Calculated properties

Task: estimate the rev-vdW-DF2 result for CH2CCH2 on CH3C-precovered Ir(111) (6.2 CH3C/nm²) (1.61 nm² cell).
Answer: net charge of the adsorbed species by Bader analysis -0.32 e, change in work function due to adsorption -0.12 eV and maximum harmonic vibrational wavenumber of the adsorbate 3041 cm^-1

Task: estimate the rev-vdW-DF2 result for SiCl4 adsorbed on Si-terminated NiSi2(111) precovered with 3.5 CH3 per nm² (1.15 nm² cell).
Answer: net charge of the adsorbed species by Bader analysis -0.05 e, change in work function due to adsorption 0.04 eV and maximum harmonic vibrational wavenumber of the adsorbate 591 cm^-1

Task: estimate the rev-vdW-DF2 result for HCl adsorbed on the H-precovered (2.6 nm⁻²), Ni/Si-terminated NiSi(111) surface (1.16 nm² cell).
Answer: net charge of the adsorbed species by Bader analysis -0.06 e, change in work function due to adsorption 0.29 eV and maximum harmonic vibrational wavenumber of the adsorbate 2568 cm^-1

Q: What does rev-vdW-DF2 give for atomic P adsorbate/RuAl(110) (mixed Al/Ru termination)?
A: The net charge of the adsorbed species by Bader analysis is -0.38 e, the work function change upon adsorption at one adsorbate per 1.01 nm² is 0.05 eV and the maximum harmonic vibrational wavenumber of the adsorbate is 354 cm^-1.

Task: estimate the rev-vdW-DF2 result for MoO2Br2 adsorbed on Si-terminated tetragonal MoSi2(112) precovered with 16.9 Si per nm² (1.24 nm² cell) (remark: the surface itself rearranges; the layer rearranges into a lower form than its reference; the layer has a lower arrangement that the search missed).
Answer: net charge of the adsorbed species by Bader analysis -1.27 e, change in work function due to adsorption 0.77 eV and maximum harmonic vibrational wavenumber of the adsorbate 998 cm^-1

Task: estimate the r²SCAN+rVV10 result for SiH2Cl2 adsorbed on zinc-blende ZnS(110), with one H2S for each top Zn, a third of them split into SH and H (coverage 0.82 per nm², intact).
Answer: net charge of the adsorbed species by Bader partitioning -0.02 e and vacuum level shift upon adsorption 0.14 eV

Task: estimate the rev-vdW-DF2 result for CO on the Si-terminated RhSi(011) surface (MnP type, axes b < a < c) with a precoverage of 15.2 Si per nm² (1.58 nm² cell) (remark: the surface itself rearranges).
Answer: net charge of the adsorbed species by Bader analysis -2.67 e, change in work function due to adsorption 0.17 eV and maximum harmonic vibrational wavenumber of the adsorbate 935 cm^-1

Q: What does rev-vdW-DF2 give for SiH3CH3* on Mo3Si(110) (Si-terminated) with 7.4 Br per nm² pre-adsorbed (1.35 nm² cell)?
A: The net charge of the adsorbed species by Bader analysis is -0.01 e, the change in work function due to adsorption is 0.05 eV and the maximum harmonic vibrational wavenumber of the adsorbate is 3025 cm^-1.

Q: What does rev-vdW-DF2 give for Ru(CH2CHCHCH2)(PhEt) adsorbed on Ru(10-15) precovered with 5.9 O per nm² (1.69 nm² cell, PhEt: ethylbenzene) (remark: the layer rearranges into a higher form than its reference, and a lower one may exist; the search may have missed a lower arrangement of the layer)?
A: The net charge of the adsorbed species by Bader analysis is -0.21 e, the change in work function due to adsorption is -0.96 eV and the maximum harmonic vibrational wavenumber of the adsorbate is 3090 cm^-1.

Task: estimate the r²SCAN+rVV10 result for HNMe2 adsorbed on GaAs(110), with one OH on each top Ga and one H on each top As (coverage 0.74 per nm², intact) (remark: the surface is metastable, as it has a lower form; at best metastable, as a reacted form is lower in r2SCAN+rVV10; a bond of the surface opens).
Answer: net charge of the adsorbed species by Bader partitioning 0.16 e and vacuum level shift upon adsorption -0.80 eV

Q: What does rev-vdW-DF2 give for Pt(111) with adsorbed CCHCHCCCHCHC?
A: The net charge of the adsorbed species by Bader analysis is -0.29 e, the work function change upon adsorption at one adsorbate per 1.29 nm² is -1.11 eV and the maximum harmonic vibrational wavenumber of the adsorbate is 3100 cm^-1.

Task: estimate the rev-vdW-DF2 result for the SiH2CH3 adsorbate on a tetragonal WSi2(112) slab with Si termination and a pre-existing W adlayer of 18.5 atoms nm⁻² (1.24 nm² cell) (remark: an adsorbed state may be short-lived; the layer is metastable).
Answer: net charge of the adsorbed species by Bader analysis -0.58 e, change in work function due to adsorption -0.14 eV and maximum harmonic vibrational wavenumber of the adsorbate 3028 cm^-1